Computed values

Task: estimate the r2SCAN, against HSE06's band edges result for Al substituting for Ti (AlTi) in PX-phase TiPbO3.
Answer: defect's deepest level, from the nearer band edge 0.79 eV and defect's acceptor level, above the valence-band top 0.79 eV

Task: estimate the r2SCAN, against HSE06's band edges result for a Fe interstitial (Fe_i) in wurtzite CdSe.
Answer: defect's deepest level, from the nearer band edge 0.46 eV

Task: estimate the r2SCAN+rVV10, against HSE06's band edges result for a N interstitial (N_i) in trigonal GeSb4Te7.
Answer: defect's deepest level, from the nearer band edge 0.23 eV

Task: estimate the r2SCAN, against HSE06's band edges result for a Mg interstitial (Mg_i) in tetragonal Al2ZnGeN4 in I-42m, no. 121.
Answer: defect's deepest level, from the nearer band edge 0.65 eV

Task: estimate the r2SCAN+rVV10, against HSE06's band edges result for a H interstitial (H_i) in orthorhombic SiS2 in Ibam, no. 72.
Answer: defect's deepest level, from the nearer band edge 1.63 eV, defect's donor level, below the conduction-band bottom 1.63 eV, defect's acceptor level, above the valence-band top 2.21 eV and formation energy of interstitial H⁺ at the valence-band top 0.10 eV

Task: estimate the r2SCAN, against HSE06's band edges result for an Al interstitial (Al_i) in orthorhombic Al2Sr2O5 in Ima2, no. 46.
Answer: defect's deepest level, from the nearer band edge 0.98 eV

Q: What does r2SCAN+rVV10, against HSE06's band edges give for Ni on Cu's site in Cu3Ga3Te4Se2 in C2?
A: The defect's deepest level, from the nearer band edge is 0.42 eV, the defect's donor level, below the conduction-band bottom is 0.89 eV, the defect's acceptor level, above the valence-band top is 0.95 eV, the defect's classical barrier to capture is 4.25 eV and the peak energy of the acceptor's emission is 0.85 eV.

Task: estimate the r2SCAN+rVV10, against HSE06's band edges result for interstitial H in Dy3S2Cl5 in Pnma (remark: 4f levels left out).
Answer: defect's deepest level, from the nearer band edge 1.81 eV, defect's donor level, below the conduction-band bottom 1.81 eV, defect's acceptor level, above the valence-band top 2.52 eV and formation energy of interstitial H⁺ at the valence-band top -0.49 eV

Q: What does r2SCAN+rVV10, against HSE06's band edges give for N substituting for O (NO) in orthorhombic In2Ba2O5 in Ima2, no. 46?
A: The defect's deepest level, from the nearer band edge is 0.64 eV, the defect's donor level, below the conduction-band bottom is 1.60 eV, the defect's acceptor level, above the valence-band top is 1.55 eV, the defect's classical barrier to capture is 0.22 eV and the peak energy of the acceptor's emission is 0.81 eV.

Task: estimate the r2SCAN+rVV10, against HSE06's band edges result for As substituting for Se (AsSe) in orthorhombic PtK2Se2 in Immm, no. 71.
Answer: defect's deepest level, from the nearer band edge 0.64 eV and dopant acceptor level above the valence-band top 1.36 eV

Task: estimate the r2SCAN, against HSE06's band edges result for interstitial Zn in In2WO6 in P212121.
Answer: defect's deepest level, from the nearer band edge 0.81 eV

Q: What does r2SCAN+rVV10, against HSE06's band edges give for Ga substituting for Ge (GaGe) in monoclinic PdGeS3 in C2/m, no. 12?
A: The defect's deepest level, from the nearer band edge is 0.36 eV, the defect's donor level, below the conduction-band bottom is 1.87 eV and the dopant acceptor level above the valence-band top is 0.36 eV.

Task: estimate the r2SCAN+rVV10, against HSE06's band edges result for a H interstitial (H_i) in orthorhombic AuErSrSe3 in Cmcm, no. 63 (remark: 4f levels left out).
Answer: defect's deepest level, from the nearer band edge 0.98 eV, defect's donor level, below the conduction-band bottom 0.98 eV and defect's acceptor level, above the valence-band top 1.03 eV

Q: What does a hydrogen-like model (on r2SCAN+rVV10's band mass) give for Nb on W's site in 2H-WS2 in P63/mmc (remark: a hydrogen-like estimate)?
A: The defect's deepest level, from the nearer band edge is 0.09 eV and the Nb's acceptor level above the valence-band top is 0.09 eV.

Task: estimate the r2SCAN, against HSE06's band edges result for an Ag interstitial (Ag_i) in orthorhombic Sn3GeO8 in Immm, no. 71.
Answer: defect's deepest level, from the nearer band edge 1.36 eV

Q: What does a hydrogen-like model (on r2SCAN+rVV10's band mass) give for a H interstitial (H_i) in rhombohedral GaHgSbTe in R3m, no. 160 (remark: a hydrogen-like estimate)?
A: The defect's deepest level, from the nearer band edge is 0.00 eV and the defect's donor level, below the conduction-band bottom is 0.00 eV.

Q: What does r2SCAN+rVV10, against HSE06's band edges give for a H interstitial (H_i) in orthorhombic N2O in Pnma, no. 62 (remark: relaxed again to a volume 9% smaller than its try's)?
A: The defect's deepest level, from the nearer band edge is 2.09 eV, the defect's donor level, below the conduction-band bottom is 5.58 eV, the defect's acceptor level, above the valence-band top is 5.80 eV and the formation energy of interstitial H⁺ at the valence-band top is -0.59 eV.

Task: estimate the r2SCAN, against HSE06's band edges result for a Cu interstitial (Cu_i) in cubic GaIn3O6 in Ia-3, no. 206.
Answer: defect's deepest level, from the nearer band edge 1.30 eV

Task: estimate the r2SCAN, against HSE06's band edges result for a Be interstitial (Be_i) in rhombohedral YLa3O6 in R-3, no. 148.
Answer: defect's deepest level, from the nearer band edge 0.97 eV

Q: What does r2SCAN+rVV10, against HSE06's band edges give for Na substituting for Cd (NaCd) in tetragonal Cd2TeSe in P-4m2, no. 115?
A: The defect's deepest level, from the nearer band edge is 0.28 eV, the defect's acceptor level, above the valence-band top is 0.28 eV and the peak energy of the acceptor's emission is 0.86 eV.

Task: estimate the a hydrogen-like model (on r2SCAN+rVV10's band mass) result for As substituting for Se (AsSe) in 2H-WSe2 in P63/mmc, no. 194 (remark: a hydrogen-like estimate).
Answer: defect's deepest level, from the nearer band edge 0.09 eV and dopant acceptor level above the valence-band top 0.09 eV

Q: What does r2SCAN+rVV10, against HSE06's band edges give for As substituting for Te (AsTe) in cubic ZnCd7Te8 in F-43m, no. 216?
A: The defect's deepest level, from the nearer band edge is 0.15 eV and the As's acceptor level above the valence-band top is 0.15 eV.

Q: What does r2SCAN+rVV10, against HSE06's band edges give for an Al interstitial (Al_i) in In2Te5(I) in Cc, no. 9?
A: The defect's deepest level, from the nearer band edge is 0.66 eV.

Q: What does r2SCAN+rVV10, against HSE06's band edges give for a H interstitial (H_i) in trigonal Te in P3121, no. 152?
A: The defect's deepest level, from the nearer band edge is 0.18 eV, the defect's donor level, below the conduction-band bottom is 0.18 eV, the defect's acceptor level, above the valence-band top is 0.43 eV and the formation energy of interstitial H⁺ at the valence-band top is 1.31 eV.

Task: estimate the r2SCAN, against HSE06's band edges result for Mg substituting for Ge (MgGe) in hexagonal Bi2Ge3O9 in P63/m, no. 176.
Answer: defect's deepest level, from the nearer band edge 1.45 eV

Task: estimate the r2SCAN+rVV10, against HSE06's band edges result for an Ag interstitial (Ag_i) in monoclinic Bi4SeS5 in C2/m, no. 12.
Answer: defect's deepest level, from the nearer band edge 0.28 eV

Task: estimate the r2SCAN, against HSE06's band edges result for Li substituting for Zn (LiZn) in 15R-ZnS (remark: with a trapped carrier that spread in a larger cell).
Answer: defect's deepest level, from the nearer band edge 0.44 eV and defect's acceptor level, above the valence-band top 0.44 eV

Task: estimate the r2SCAN, against HSE06's band edges result for interstitial Ag in ZrSnO4 in Cmmm.
Answer: defect's deepest level, from the nearer band edge 1.63 eV

Task: estimate the r2SCAN, against HSE06's band edges result for interstitial Mg in Y2MoO6 in C2/c.
Answer: defect's deepest level, from the nearer band edge 1.15 eV

Task: estimate the r2SCAN, against HSE06's band edges result for interstitial Al in Sn3GeO5 in P21.
Answer: defect's deepest level, from the nearer band edge 1.04 eV

Q: What does r2SCAN+rVV10, against HSE06's band edges give for P on S's site in beta-GeS2 in P21/c?
A: The defect's deepest level, from the nearer band edge is 1.41 eV, the defect's acceptor level, above the valence-band top is 2.06 eV, the defect's classical barrier to capture is 0.89 eV and the peak energy of the acceptor's emission is 1.08 eV.

Q: What does r2SCAN, against HSE06's band edges give for V on Cd's site in HgCdO2 in C2/m?
A: The defect's deepest level, from the nearer band edge is 0.66 eV.